the magnesium zinc hafnium oxide Mg₃Zn₃HfO₈ (C2/m, #12) was studied in r²SCAN (remark: doubtful), where its harmonic average of the effective mass of holes over crystal directions equals 0.866 m_0. Within r²SCAN, InAgGeTe₃S (P1, #1) is found to have a harmonic average of the effective mass of holes over crystal directions of 0.731 m_0, a Hill-averaged shear modulus GH of 12.93 GPa, an E_Hill of 33.33 GPa, a frequency of the highest optical mode at Γ in the computed cell of 342.5 cm^-1, a mixing enthalpy with respect to I4̄ AgInGeS₄ and I4̄ AgInGeTe₄ of 15.08 meV per atom and a ν (Hill average) of 0.289. MgGeN₂ (R3̄m, #166) was studied in r²SCAN, where its harmonic average of the effective mass of holes over crystal directions equals 0.685 m_0. Cs₄PI (R3̄m, #166) was studied in TASK, where its harmonic average of the effective mass of holes over crystal directions equals 2.876 m_0. BaPbHf2O6 (Cm) was studied in r²SCAN (remark: doubtful), where its harmonic average of the effective mass of holes over crystal directions equals 3.906 m_0. SrSiN₂ (I4̄2d, #122) was studied in r2SCAN+rVV10, where its harmonic average of the effective mass of holes over crystal directions equals 1.250 m_0. Within r²SCAN, Ga3Al2BN6 (P3m1) is found to have a harmonic average of the effective mass of holes over crystal directions of 0.643 m_0. Ba4Tl3InBi4 (Cm) was studied in r2SCAN+D4, where its harmonic average of the effective mass of holes over crystal directions equals 0.403 m_0. Within GGA-PBEsol, the barium calcium tin sulfide Ba₂CaSnS₄ (P2/m, #10) (remark: doubtful) is found to have a harmonic average of the effective mass of holes over crystal directions of 0.534 m_0. OsIn₃ intermetallic (P4₂/mnm, #136) was studied in GGA-PBEsol, where its harmonic average of the effective mass of holes over crystal directions equals 0.917 m_0. Within revTPSS, Al4Se3SCl4 (P1) is found to have a harmonic average of the effective mass of holes over crystal directions of 1.576 m_0. Within AM05, the indium zirconium fluoride In₂ZrF₆ (C2/m, #12) is found to have a harmonic average of the effective mass of holes over crystal directions of 0.948 m_0. ordered MgS₀.₂Se₀.₈ (Immm, #71) was studied in GGA-PBEsol, where its harmonic average of the effective mass of holes over crystal directions equals 0.568 m_0, its Hill-averaged shear modulus GH equals 45.99 GPa, its E_Hill equals 112.3 GPa, its ν (Hill average) equals 0.221 and its longitudinal sound velocity vl (polycrystalline) equals 5.688 km/s. Within LDA+SOC, ordered Ba₀.₅Sr₀.₅Cl₂ (P4/mmm, #123) (SL with (m, n) = (1, 1)) (remark: doubtful) is found to have a harmonic average of the effective mass of holes over crystal directions of 1.225 m_0. Within GGA-PBEsol, the yttrium scandium gallium nitride YSc₂Ga₃N₆ (P3̄m1, #164) is found to have a harmonic average of the effective mass of holes over crystal directions of 0.514 m_0. In2Te5(I) (Cc) was studied in LDA, where its harmonic average of the effective mass of holes over crystal directions equals 1.206 m_0. the potassium tin cadmium telluride K₂SnCd₂Te₄ (C2/m, #12) was studied in HSE06 (remark: doubtful), where its harmonic average of the effective mass of holes over crystal directions equals 0.594 m_0. Zr₃S₂Se₄ (P3m1, #156) was studied in LDA (remark: doubtful: the gap is so narrow that the bands may be inverted), where its harmonic average of the effective mass of holes over crystal directions equals 0.250 m_0. Within TASK, the lithium rhodium sulfide LiRhS₂ (P3̄m1, #164) is found to have a harmonic average of the effective mass of holes over crystal directions of 1.136 m_0. Within r²SCAN, GeAlGaO₄ (Cc, #9) is found to have a harmonic average of the effective mass of holes over crystal directions of 2.090 m_0, a frequency of the highest optical mode at Γ in the computed cell of 963.5 cm^-1 and a mixing enthalpy with respect to Ama2 GeGa₂O₄ and Ama2 GeAl₂O₄ of 2.464 meV per atom. Within GGA-PBEsol, the rubidium yttrium thallium selenide RbY₂TlSe₄ (P6̄m2, #187) is found to have a harmonic average of the effective mass of holes over crystal directions of 0.601 m_0, a Hill-averaged shear modulus GH of 23.87 GPa, an E_Hill of 60.12 GPa, an elastic modulus C11 of 71.91 GPa and an elastic modulus C12 of 25.87 GPa. Within LAK, GaB2P3 (P3m1) is found to have a harmonic average of the effective mass of holes over crystal directions of 0.297 m_0. Within mBJ, PbCd2SeTe2 (Cm) is found to have a harmonic average of the effective mass of holes over crystal directions of 0.826 m_0. Sr₂OIBr (Ima2, #46) was studied in r²SCAN (remark: doubtful), where its harmonic average of the effective mass of holes over crystal directions equals 1.372 m_0.